{"compound": "α-cristobalite SiO2(101) with 4.9 single silanols per nm²", "system": "reaction O-V(NMe2)3* → O-VH(NMe2)2* + MeN=CH2 (β-hydride elimination; following O-H* + V(NMe2)4 → O-V(NMe2)3* + HNMe2; the grafted V is bonded to one O of the surface), 1.63 nm² cell", "method": "RPBE//r2SCAN+rVV10", "remark": "not checked against measurements; the initial surface has a lower form; the reference surface isn't in its lowest form", "E_rxn to fully separated products [eV]": 1.45, "best-site reaction energy, products separated [eV]": 1.25, "reaction energy with products still adsorbed [eV]": 1.55}
{"compound": "Cu at the Σ3 (111)[1-10] symmetric tilt grain boundary in bcc W", "system": "interstitial, 2.87 solute atoms per nm²", "method": "PBEsol + spin-orbit coupling + Landauer transport", "remark": "the same calculation in r2SCAN missed its lab check on pure metals' clean boundaries; may not be converged", "impurity-induced excess boundary resistance (resistance × area) [fΩ m²]": -0.25, "area-normalized resistance [fΩ m²]": 1.19, "⟨R⟩, average electron reflection probability [%]": 48.5, "areal Landauer conductance [×10¹⁵ S/m²]": 0.4080}
{"compound": "alpha-Al2O3", "space_group": "R-3c", "system": "Mg on Al's site next to Zr on Al's site, charge -1, spin 1/2, about C1 symmetry, nucleus: Zr with 6 O at 1.97 to 2.21 Å, part of the defect and with the most spin", "method": "HSE06 hybrid DFT", "remark": "hardly checked against measurements for such a metal; much of the isotropic part may be the PAW potential's error; the isotropic part is numerically unsure by about 3 MHz; the orbital term is left out, and may be large; the isotropic part lacks core polarization", "⁹¹Zr principal hyperfine coupling constant of smallest magnitude [MHz]": 104, "⁹¹Zr hyperfine interaction tensor eigenvalue of second-largest magnitude [MHz]": 119, "⁹¹Zr hyperfine interaction tensor eigenvalue of greatest magnitude [MHz]": 193}
{"compound": "amorphous indium gallium oxide with an atomic In:Ga ratio of 2:1", "system": "In atom (bonded to 6 O; 3.19 Å from the defect) at an O vacancy holding two H (charge +2; as one H on metal and a hydroxyl; the missing O was bonded to 1 In and 2 Ga; nearest metals Ga at 2.0 Å, Ga at 2.1 Å, In at 2.4 Å, In at 3.0 Å and Ga at 3.7 Å)", "method": "r2SCAN meta-GGA", "remark": "not checked against measurements; a learned potential made the glass; without the cell's charged background, about 0.2 eV higher per unit of positive charge; with the core hole its sign may differ", "In 1s XPS binding energy shift (initial-state approximation) referenced to the mean of all In sites in the defect-free film [eV]": 0.08, "In 1s binding energy shift in the initial-state approximation, relative to the same atom without the defect [eV]": 0.03}
{"compound": "tetragonal perovskite BaTiO3", "system": "P_i defect, chemical potentials referenced to the elemental phases", "method": "HSE06 hybrid DFT", "remark": "the perfect host is probably unstable at 0 K; a lower state may be missing; an unsure finite-size correction; not checked against measurements", "energy of defect formation with the Fermi level at the gap centre [eV]": -0.12}
{"compound": "anatase (TiO2)", "system": "vanadium substituting for Ti, charge 0, spin 1/2, about Cs symmetry, nucleus: V with 6 O at 1.77 to 2.08 Å, part of the defect and with the most spin", "method": "PBEsol on HSE06 geometries", "remark": "transition-metal guests' couplings missed their lab check; the orbital term is left out, and may be large", "⁵¹V isotropic HFCC [MHz]": -99.0, "dipolar ⁵¹V hyperfine coupling T (A∥ = a_iso + 2T) [MHz]": -86.1}
{"compound": "fluorite CaF2", "system": "Co_i defect, in the lowest-lying minimum on its diffusion path", "method": "HSE06 hybrid DFT", "remark": "the supercell may bias an open shell's anisotropy; not checked against measurements", "lowest principal elastic dipole moment at charge +1 and EF = Ev (positive sign: defect expands the lattice) [eV]": 3.6, "intermediate principal value of the force dipole tensor (elastic dipole, positive for dilation of the crystal) in the +1 charge state, EF at the valence band top [eV]": 3.6, "highest elastic dipole principal value for the defect with charge +1, Fermi level at the top of the valence band (expansion positive) [eV]": 8.7}
{"compound": "amorphous indium gallium oxide with an atomic In:Ga ratio of 1:1", "system": "O atom (bonded to 2 In and 1 Ga; 3.01 Å from the defect) at interstitial H (charge -1; as H on metal; nearest metals Ga at 1.5 Å, In at 2.0 Å, In at 2.8 Å, Ga at 3.1 Å and In at 3.5 Å)", "method": "LAK on r2SCAN geometries", "remark": "such values missed their lab check; a learned potential made the glass; usually not the lowest form at this charge", "nuclear quadrupole coupling constant C_Q of ¹⁷O [MHz]": 5.07}
{"compound": "aqueous cleavage of the Sn-O bond of Sn(OH)3-OSn(OH)2CH3 (a cluster model of a tin-oxo resist) by acid hydrolysis with H3O⁺", "system": "3 additional explicit water molecules, 1 M etchant, hydrolysis", "method": "ωB97M-V/SMD//B3LYP-D4", "remark": "this method missed its lab check; the metal has fewer neighbors than in many solids, so may react far more easily than its film; the metal may hold too few waters; ωB97M-V's barriers on metals are below measured ones; forms with a further bridge, which can be much lower, were left out", "ΔG‡ at 25 °C (maximum rise in G from the reactants or any prior minimum) [kJ/mol]": 35.0, "log10 of the reaction rate per bond in 1/s from the Eyring equation at 25 °C with 1 M etchant": 6.7}
{"compound": "fragmentation of surface-bound Rh(CH2CHCH2)3 into surface-bound Rh(CH2CHCH2)2 and CH2CHCH2 on the (111) face of rhodium initially covered by 3.2 CH2CHCH2/nm²", "system": "surface cell area 1.57 nm²", "method": "harmonic transition-state theory on RPBE//rev-vdW-DF2", "remark": "only an estimate, as no saddle converged; may be too fast, as any rise to the separated fragments isn't counted; the reactant is unbound in this method, so this means little", "log10(k1/s⁻¹), forward step, T = 200 °C": -20.3, "log10(k1/s⁻¹), forward step, T = 300 °C": -14.6, "log10(k1/s⁻¹), forward step, T = 400 °C": -10.6}
{"compound": "amorphous indium gallium zinc oxide with an atomic ratio of In:Ga:Zn = 2:1:3", "system": "O atom (bonded to 1 In, 1 Ga and 2 Zn; 3.76 Å from the defect) at an O vacancy with two H 3.6 and 3.9 Å away (charge +2; as one H on metal and a hydroxyl; the missing O was bonded to 1 In and 3 Zn; the metals nearest to the vacant site are Zn at 1.7 Å, Zn at 2.2 Å, Zn at 2.2 Å, In at 2.5 Å and Zn at 3.0 Å)", "method": "r2SCAN meta-GGA", "remark": "such values missed their lab check; a learned potential made the glass", "nuclear quadrupole coupling constant C_Q of ¹⁷O [MHz]": 1.84, "EFG tensor asymmetry": 0.56}
{"compound": "substrate-free SnO2 film (tetragonal rutile, P42/mnm) with (110) orientation and 4 layers of cations", "system": "2×1 cell of area 43 Å², 2 O added to each side in a peroxo configuration", "method": "r2SCAN+rVV10", "remark": "not checked against measurements", "average bond distance in metal layer 1 counting inward from the surface (mean of top and bottom) [Å]": 2.097, "average bond distance in metal layer 2 counting inward from the surface (mean of top and bottom) [Å]": 2.065}
{"compound": "wurtzite AlN", "space_group": "P63mc", "system": "K_Al defect", "method": "DD-RSH-CAM", "remark": "a further charge may be stable", "upper limit of the stable charge-state range [e]": 2, "minimum stable charge q_min [e]": -2}
{"compound": "Mo3Al", "space_group": "Pm-3n", "system": "B hopping between interstitial positions, at the top of the highest barrier on the 3D diffusion pathway, 3 Mo and 2 Al neighboring B", "method": "r2SCAN meta-GGA", "remark": "rough, from a coarse k-mesh", "V_rel [Å^3]": 10.3}
{"compound": "Mo", "space_group": "Im-3m", "system": "pair of N atoms occupying interstitial sites, supercell, N_sites = 108", "method": "PBEsol on rescaled r2SCAN geometries", "remark": "not checked against measurements; the interaction reaches far, so further shells and periodic images may matter; only an order of magnitude, with no vibrational entropy", "log₁₀ Keq for the pairing reaction X + Y ⇌ XY at 100 °C (dilute limit, concentrations normalized per host atom)": 5.0, "log₁₀ Keq for the pairing reaction X + Y ⇌ XY at 400 °C (dilute limit, concentrations normalized per host atom)": 3.0}
{"compound": "Be-doped GaAlAs2 (P-4m2, 6.25% of Al sites substituted, 6.8×10²⁰ cm⁻³)", "system": "ordered alloy, neutral dopants in a periodic supercell, undoped r2SCAN lattice parameters, without SOC", "method": "LAK on r2SCAN geometries", "remark": "not checked against measurements", "Fermi level depth below the valence band maximum (undoped host, rigid-band approximation, same hole concentration) [eV]": 0.185, "N(EF) of the undoped host with rigid bands at the same hole concentration [per eV per cm³]": 5.9e+21}
{"compound": "first transition state in the aqueous oxidation of the Si-Ge bond of Si(OH)2-Ge on an edge of a ten-atom cage cut from silicon and capped with H, as on a (100) face, with Si elsewhere (a cluster model of SiGe) by HO2⁻", "system": "3 further explicit waters, etchant at 1 mol/L, multistep oxidation; at this point: Si-O forms", "method": "ωB97M-V/SMD//B3LYP-D4", "Wiberg bond index of the Si–Ge bond to the leaving group": 0.85, "intrinsic atomic orbital partial charge on the central silicon atom [e]": 1.19, "intrinsic atomic orbital (IAO) charge of the departing germanium [e]": -0.17, "Wiberg bond order (WBO) of the forming silicon–oxygen bond": 0.13}
{"compound": "CH2C(C)CH* on Al-terminated D0₂₃ (tI16) ZrAl3(110)", "method": "rev-vdW-DF2", "remark": "this method missed its lab check", "reaction energy of formation from gaseous CH4 and gaseous H2 [eV]": 4.42}
{"compound": "dangling-bond C adatom (hollow site, Si3 backbonds) near SiO2/4H-SiC on the polar faces, model 3", "system": "0.5 Å into the amorphous SiO2 from interface 1, the Si face, (0001), of 4H-SiC against SiO2, total charge 0, reaction: C• + H2 → C-H + H", "method": "r2SCAN meta-GGA", "remark": "one path at one site in one model; the same calculation in HSE06 missed its lab check", "apparent activation energy relative to the separated neutral dangling bond and gas-phase H2 [eV]": 0.44, "reaction energy from isolated reactants to isolated products [eV]": 0.00}
{"compound": "Ge(111), with one H on each top Ge atom", "system": "etch step (*Ge)GeCl3 → *GeCl + GeCl2(g) (GeCl2 leaving), 1.25 nm² cell", "method": "RPBE//r2SCAN+rVV10", "remark": "r2SCAN+rVV10 missed its lab check on barriers", "reaction barrier [eV]": 0.95, "transition-state energy relative to the adsorbed products [eV]": 0.70, "maximum energy increase from any state to any later state along the reaction path, counting desorption [eV]": 0.95}
{"compound": "ordered Ga0.125Al0.875N", "space_group": "Cm", "system": "Au_Ga defect, atomically ordered alloy", "method": "HSE06 hybrid DFT", "nearest-neighbour Au–N distance, charge state -2 [Å]": 2.19, "displacement of Au from the lattice site in charge state -2 [Å]": 0.21}
{"compound": "interstitial O at the interfaces of SiO2 on both polar surfaces of Al0.25Ga0.75N", "system": "0.5 Å into the amorphous SiO2 from interface 2, the N face, (000-1), of Al0.25Ga0.75N against SiO2, bonded to 1 Ga + 1 Si at charge +2, bonded to 1 Ga + 1 Si at charge -2", "method": "HSE06 hybrid DFT", "remark": "one site in one model; a metastable level; includes a wider rearrangement of the stack; an unsure charge correction; its depth differs with its charge; this method missed its lab check", "Fermi level position above the Al0.25Ga0.75N VBM where the stable charge state changes between -1 and -2 [eV]": 1.02, "E_CBM(Al0.25Ga0.75N) − ε(-1/-2) [eV]": 2.69, "(-1/-2) charge transition level above the VBM of amorphous SiO2 [eV]": 1.88, "trap depth below the conduction band of amorphous SiO2, -1/-2 transition [eV]": 5.60}
{"compound": "3C-SiC", "space_group": "F-43m", "system": "Mn_Si defect, charge state 0, 3 unpaired spins", "method": "HSE06 hybrid DFT", "remark": "rough, as its electronic state depends on the k-points", "distance between Mn and its 3 nearest C neighbours [Å]": 1.97, "separation between manganese and its 4th closest neighboring carbon atom [Å]": 1.97}
{"compound": "fcc Al Σ7 (321)[-111] symmetric tilt GB with Ga substituted for Al", "system": "0.30 nm² of GB area per Ga atom, stretched perpendicular to the GB plane at 0 K, in-plane lattice parameters fixed, bicrystal of 52 sites, 4.9 Å minimum width, GBs 14 Å apart, strain measured from the undoped bicrystal length, tension taken as positive", "method": "r2SCAN meta-GGA", "remark": "not fully relaxed", "normal stress at 27% strain [GPa]": 6.2}